Q: What does HSE06 give for Li substituting for Ga in Nb4GaC2P in P-6m2 (1 in 4) (remark: doubtful: it includes the strain energy of another functional's geometry)?
A: The substitutional energy is 1.27 eV.

Q: What does r2SCAN+D3(BJ) give for BaAl2Se4 in Cccm?
A: The volume is 28.5 Å³ per atom.

Task: estimate the optB88-vdW result for the (110) face of KAuC2 (potassium gold carbide) in P4/mmm, #123 (6.0 Å film).
Answer: IP 5.25 eV

Q: What does r2SCAN+SOC give for the (101) face of Ta-Mo compound TaMo3 in P4/nmm, #129 (9.2 Å film)?
A: The N(E) within ~0.2 eV of EF is 0.763 states/eV per atom.

Task: estimate the optPBE-vdW result for ordered Mg0.2Cd0.2Hg0.6O in Cm, #8.
Answer: formation energy per atom -0.94 eV atom⁻¹

Task: estimate the r2SCAN+D3(BJ) result for Bi2S2Te in C2/m, #12.
Answer: volume 28.9 Å³ per atom

Q: What does rVV10 give for iodine replacing tellurium in ZrOTe in P4/nmm, #129 (1 in 8) (remark: doubtful)?
A: The net magnetic moment of the simulation cell (spin only) is 0.105 μ_B and the largest on-site spin moment is 0.016 μ_B.

Q: What does MS-B86bl give for LaAg4Al2 in I4/mmm (remark: doubtful: it includes the strain energy of another functional's geometry)?
A: The formation energy per atom is -0.33 eV atom⁻¹.

Task: estimate the PBEsol result for a neutral C vacancy (next to 2 Nb, 3 Ta and 1 Ti) in Ta3Nb2TiC6 in P-1 (24-atom cell).
Answer: N(E) within ~0.4 eV of EF 0.327 states/eV per atom

Task: estimate the PBEsol+D3(BJ) result for the (10-10) face of CaZnO2 (calcium zinc oxide) in P3121, #152 (6.3 Å film).
Answer: calculated lowest direct bandgap 2.533 eV

Task: estimate the HSE06 result for a neutral Ag vacancy in AgIn3As2Se2 in P-4m2 (32-atom cell).
Answer: calculated largest energy gap near the Fermi level 0.613 eV and calculated electronic gap between occupied and empty levels 0.000 eV

Task: estimate the HISS result for a thin (100)-oriented layer of KAuBr3 (potassium gold bromide) (about 11 Å thick (on the ordered crystal's own axes)).
Answer: calculated E_gap 0.98 eV